r²SCAN + Landauer transport predicts that N at the Σ5 (310)[001] symmetric tilt boundary in body-centred cubic W (at interstitial sites, 1.26 atoms nm⁻² of solute) (remark: this method missed its lab check on pure metals' clean boundaries; may not be converged) has a solute contribution to the specific grain boundary resistance of 0.1 fΩ m², an areal resistance of 1.23 fΩ m², a mean electron reflectivity of 51.8 % and an areal Landauer conductance of 0.4197 ×10¹⁵ S/m². PBEsol + spin-orbit coupling + Landauer transport predicts that Ta solute at the fcc Ir Σ5 (001) twist boundary (on Ir sites, solute coverage 1.35 atoms/nm²) (remark: the same calculation in r2SCAN missed its lab check on pure metals' clean boundaries; may not be converged) has a solute contribution to the specific grain boundary resistance of 0.068 fΩ m², an areal resistance of 0.680 fΩ m², a mean electron reflectivity of 56.7 % and an areal Landauer conductance of 0.8333 ×10¹⁵ S/m².